Calculated properties

CoSnSb in #31 by DFT (r2SCAN) => mean Bader atomic volume of cobalt 14.1 Å3, mean Bader atomic volume of tin 22.4 Å3, mean Bader atomic volume of antimony 23.9 Å3
NbPtCuZn in F-43m by DFT (r2SCAN) => mean Bader atomic volume of niobium 13.2 Å3, mean Bader atomic volume of platinum 20.9 Å3, mean Bader atomic volume of copper 12.9 Å3, mean Bader atomic volume of zinc 11.9 Å3
C11H17Br2N3Zn in #2 by r²SCAN+rVV10 => mean Bader atomic volume of nitrogen 11.9 Å3, mean Bader atomic volume of hydrogen 6.4 Å3, mean Bader atomic volume of zinc 11.6 Å3, mean Bader atomic volume of carbon 9.3 Å3, mean Bader atomic volume of bromine 39.3 Å3
Mg5NiAg6 in #71 by DFT (r2SCAN) => mean Bader atomic volume of magnesium 6.2 Å3, mean Bader atomic volume of nickel 14.3 Å3, mean Bader atomic volume of silver 26.8 Å3
LaPd4Zn2Al in #166 by DFT (r2SCAN) => mean Bader atomic volume of lanthanum 22.6 Å3, mean Bader atomic volume of palladium 20.8 Å3, mean Bader atomic volume of zinc 13.3 Å3, mean Bader atomic volume of aluminum 6.3 Å3
Ca3Pd6In2 in #229 by DFT (r2SCAN) => mean Bader atomic volume of calcium 16.1 Å3, mean Bader atomic volume of palladium 21.6 Å3, mean Bader atomic volume of indium 26.6 Å3
FeNi5Pt2 in I4/mmm by DFT (r2SCAN) => mean Bader atomic volume of iron 10.5 Å3, mean Bader atomic volume of nickel 10.9 Å3, mean Bader atomic volume of platinum 15.9 Å3
C15H5BBr6F2N2 in C2/c by r²SCAN+rVV10 => mean Bader atomic volume of carbon 10.0 Å3, mean Bader atomic volume of hydrogen 7.2 Å3, mean Bader atomic volume of boron 1.2 Å3, mean Bader atomic volume of nitrogen 11.8 Å3, mean Bader atomic volume of bromine 36.3 Å3, mean Bader atomic volume of fluorine 14.9 Å3
LaMg3Ag2 in #191 by DFT (r2SCAN) => mean Bader atomic volume of lanthanum 27.3 Å3, mean Bader atomic volume of magnesium 10.2 Å3, mean Bader atomic volume of silver 40.9 Å3
Ti3Co5B2 in #127 by DFT (r2SCAN) => mean Bader atomic volume of titanium 9.2 Å3, mean Bader atomic volume of cobalt 12.8 Å3, mean Bader atomic volume of boron 8.2 Å3
Sr2PbV2O8 in #160 by DFT (r2SCAN) => mean Bader atomic volume of strontium 16.7 Å3, mean Bader atomic volume of lead 19.5 Å3, mean Bader atomic volume of vanadium 7.3 Å3, mean Bader atomic volume of oxygen 14.7 Å3
BaIn2Te2S2 in Cccm by r²SCAN+rVV10 => mean Bader atomic volume of barium 28.4 Å3, mean Bader atomic volume of indium 20.7 Å3, mean Bader atomic volume of tellurium 43.8 Å3, mean Bader atomic volume of sulfur 34.6 Å3
FrSb2Te4 in P-1 by r²SCAN+rVV10 => mean Bader atomic volume of francium 42.1 Å3, mean Bader atomic volume of antimony 28.2 Å3, mean Bader atomic volume of tellurium 41.2 Å3
K3MnPu2Se6 in #12 by r²SCAN+rVV10 => mean Bader atomic volume of potassium 21.3 Å3, mean Bader atomic volume of manganese 13.5 Å3, mean Bader atomic volume of plutonium 20.8 Å3, mean Bader atomic volume of selenium 36.5 Å3
EuWF6 in C2/m by r²SCAN+U => mean Bader atomic volume of europium 18.1 Å3, mean Bader atomic volume of tungsten 12.3 Å3, mean Bader atomic volume of fluorine 17.3 Å3
RaTcF6 in #166 by DFT (r2SCAN) => mean Bader atomic volume of radium 29.8 Å3, mean Bader atomic volume of technetium 10.3 Å3, mean Bader atomic volume of fluorine 14.6 Å3
Ta5NbIr2 in P-4m2 by DFT (r2SCAN) => mean Bader atomic volume of tantalum 15.0 Å3, mean Bader atomic volume of niobium 14.3 Å3, mean Bader atomic volume of iridium 23.3 Å3
La5Co2Zn2 in Cmce by DFT (r2SCAN) => mean Bader atomic volume of lanthanum 25.9 Å3, mean Bader atomic volume of cobalt 21.7 Å3, mean Bader atomic volume of zinc 30.7 Å3
Li2TiTaIr2Ga2 in #115 by DFT (r2SCAN) => mean Bader atomic volume of lithium 3.0 Å3, mean Bader atomic volume of titanium 10.8 Å3, mean Bader atomic volume of tantalum 15.0 Å3, mean Bader atomic volume of iridium 25.6 Å3, mean Bader atomic volume of gallium 15.1 Å3
MgAg6Al3 in #11 by DFT (r2SCAN) => mean Bader atomic volume of magnesium 6.3 Å3, mean Bader atomic volume of silver 21.2 Å3, mean Bader atomic volume of aluminum 11.1 Å3
PdPt5Zn2 in #55 by DFT (r2SCAN) => mean Bader atomic volume of palladium 14.6 Å3, mean Bader atomic volume of platinum 16.7 Å3, mean Bader atomic volume of zinc 9.9 Å3
Tl3Bi2Cl9 in P321 by r²SCAN+rVV10 => mean Bader atomic volume of thallium 35.0 Å3, mean Bader atomic volume of bismuth 19.7 Å3, mean Bader atomic volume of chlorine 32.6 Å3
Mg5Au2In2 in #64 by DFT (r2SCAN) => mean Bader atomic volume of magnesium 7.3 Å3, mean Bader atomic volume of gold 37.8 Å3, mean Bader atomic volume of indium 42.8 Å3
Sc4Pd5Zn in #123 by DFT (r2SCAN) => mean Bader atomic volume of scandium 10.7 Å3, mean Bader atomic volume of palladium 23.0 Å3, mean Bader atomic volume of zinc 12.8 Å3